compound; space group; case; theory; remark; smallest-magnitude principal value of the ¹⁴N hyperfine tensor [MHz]; principal component of A(¹⁴N) with the second-largest magnitude [MHz]; ¹⁴N hyperfine A-tensor eigenvalue with the largest absolute value [MHz]; core contribution to A_iso(¹⁴N) [MHz]
alpha-GaN; -; Fe_Ga–Li_i complex, charge 0, spin 2, about Cs symmetry, nucleus: N with 1 Li at 1.89 Å, 3 Ga at 1.93 to 1.97 Å and 1 Fe at 2.15 Å, 2.15 Å from the atom with the most spin, mean of 2 alike; HSE; -; 2.69; 3.15; 4.89; -0.43
h-BN; P63/mmc; N on B's site next to a vacancy of B, at the measured lattice, charge 0, spin 1/2, about Cs symmetry, nucleus: N with 3 B at 1.44 to 1.49 Å, 2.46 Å from the atom with the most spin; HSE; -; 7.85; 7.86; 12.3; -1.18
wurtzite AlN; P63mc, no. 186; Hf_Al–Si_Al complex, charge +1, spin 1/2, about C1 symmetry, nucleus: N with 1 Si at 1.73 Å, 2 Al at 1.92 to 1.94 Å and 1 Hf at 2.13 Å, 2.13 Å from the atom with the most spin; HSE; sensitive to the k-mesh; 8.71; 8.92; 12.9; -0.42
β-Si3N4; P63/m, no. 176; Mg_Si–Si_N complex, charge -2, spin 1/2, on the N site with 3 Si at a mean 1.74 Å, about Cs symmetry, nucleus: N with 3 Si at 1.69 to 1.78 Å, 2.83 Å from the atom with the most spin, mean of 2 alike; HSE; -; 20.5; 20.8; 29.2; -2.31